Simulation summary

r²SCAN gives CuTaS2 (#186) a Pugh ratio (K/G) of 2.04, a v_l of 5.32 km s⁻¹, a shear sound velocity of 2.90 km s⁻¹, a mean acoustic wave velocity of 3.23 km s⁻¹, a Debye temperature of 381 K and a minimum lattice thermal conductivity of 0.97 W/(m·K). r²SCAN predicts that rock-salt YN (Fm-3m) has a Pugh ratio (K/G) of 1.32, a v_l of 7.65 km s⁻¹, a shear sound velocity of 4.70 km s⁻¹, a mean acoustic wave velocity of 5.19 km s⁻¹, a Debye temperature of 631 K and a minimum lattice thermal conductivity of 1.6 W/(m·K). r²SCAN predicts that NbW2 (#164) (remark: metallic, and in good metals electrons carry most of the heat) has a Pugh ratio (K/G) of 2.44, a v_l of 5.19 km s⁻¹, a shear sound velocity of 2.67 km s⁻¹, a mean acoustic wave velocity of 2.99 km s⁻¹, a Debye temperature of 350 K and a minimum lattice thermal conductivity of 0.91 W/(m·K). r²SCAN gives CaMnPdGe2 (#119) (remark: metallic, and in good metals electrons carry most of the heat) a Pugh ratio (K/G) of 1.82, a v_l of 4.90 km s⁻¹, a shear sound velocity of 2.76 km s⁻¹, a mean acoustic wave velocity of 3.07 km s⁻¹, a Debye temperature of 345 K and a minimum lattice thermal conductivity of 0.83 W/(m·K).